First-principles data

We ran GLLB-SC on hexagonal β-CuCNS (under uniaxial strain of -2.4% in the [1-100] direction) and found that its hole effective mass m_h* harmonically averaged over directions is 0.791 m₀. We ran r2SCAN on n = 2 Ruddlesden–Popper Ti2Sr3O7 (under biaxial strain of -4.5% in the (110) plane) and found that its hole effective mass m_h* harmonically averaged over directions is 1.408 m₀, its E_strained − E_unstrained is 60.17 meV per atom and its mean in-plane stress σ_∥ (positive = tensile) is -17.54 GPa. We ran mTASK on Mo2ZrS8 in P-3m1, trigonal and found that its hole effective mass m_h* harmonically averaged over directions is 0.781 m₀. We ran r2SCAN on ZnCd5MgTe7 in R3m, rhombohedral (under uniaxial strain of +2% in the [11-20] direction) and found that its hole effective mass m_h* harmonically averaged over directions is 0.281 m₀, its E_strained − E_unstrained is 1.604 meV per atom and its uniaxial stress (+ tensile, − compressive) is 0.797 GPa. We ran r2SCAN on AgCuY2Se4 in Pm, monoclinic and found that its hole effective mass m_h* harmonically averaged over directions is 0.559 m₀. When wolframite-type MgWO4 in P2/c (+1% biaxial strain in the (001) plane) is calculated with r2SCAN (remark: doubtful), the hole effective mass m_h* harmonically averaged over directions is 2.536 m₀. When CrSeBr in C2/m, monoclinic (with the lattice vectors of CrTeBr) is calculated with rVV10, the hole effective mass m_h* harmonically averaged over directions is 2.073 m₀ and the maximum spin magnetic moment on a single atom is 3.048 Bohr magnetons. When Li2RbCsBr4 in Imm2, orthorhombic (applied [100]–[010] shear of +2.4%) is calculated with optPBE-vdW (remark: doubtful), the hole effective mass m_h* harmonically averaged over directions is 1.300 m₀. We ran r2SCAN on In3LiSb2Te2 in P-4m2, tetragonal and found that its hole effective mass m_h* harmonically averaged over directions is 0.165 m₀. When Al2IrCoBe8 in P-4m2, tetragonal (under 6 GPa) is calculated with PBEsol, the hole effective mass m_h* harmonically averaged over directions is 0.327 m₀ and the median optical excitation energy is 2.924 eV. When SiS2 in P6_322, hexagonal is calculated with PBEsol, the hole effective mass m_h* harmonically averaged over directions is 0.795 m₀. We ran r2SCAN on MnNaCs2ClF5 in I4mm, tetragonal and found that its hole effective mass m_h* harmonically averaged over directions is 6.261 m₀ and its maximum spin magnetic moment on a single atom is 3.707 Bohr magnetons. We ran LDA on AuAsSe4 in C2/c, monoclinic (remark: doubtful) and found that its hole effective mass m_h* harmonically averaged over directions is 0.905 m₀. We ran r2SCAN on zircon VLuO4 (under uniaxial strain of -1% in the [110] direction) (remark: doubtful) and found that its hole effective mass m_h* harmonically averaged over directions is 6.504 m₀. We ran r2SCAN on Li2C2N2TeSe in P3m1, trigonal and found that its hole effective mass m_h* harmonically averaged over directions is 1.089 m₀. We ran rev-vdW-DF2 on Ta2Mg2O7 in C2/m, monoclinic (under uniaxial strain of -1.5% in the [100] direction) and found that its hole effective mass m_h* harmonically averaged over directions is 1.608 m₀.